formula	functional	remark	result
single Mn adatom at an A step (with a square microfacet) of Ti(0001)	RPBE	the same calculation in r2SCAN+rVV10 missed its lab check on barriers; the adatom is metastable, as it's lower once it enters or rearranges the surface; it may sink or react before it hops; functionals disagree on its spin	barrier to adatom hopping along the ascending step edge, on the lower terrace side 0.308 eV; activation energy for hopping down over the step edge, starting at the upper edge 0.486 eV; E_ex for descent of the step (from the upper edge) 0.458 eV
a single Rh adatom at a B step (with a triangular microfacet) of Hf(0001)	r2SCAN+rVV10	this method missed its lab check on barriers; the slab's magnetism may be an artefact	barrier to adatom hopping along the ascending step edge, on the lower terrace side 0.151 eV
a single Mg adatom at an A step (with a square microfacet) of Co(0001)	r2SCAN+rVV10	this method missed its lab check on barriers	barrier to adatom hopping along the ascending step edge, on the lower terrace side 0.050 eV; activation energy for hopping down over the step edge, starting at the upper edge 0.698 eV; E_ex for descent of the step (from the upper edge) 0.766 eV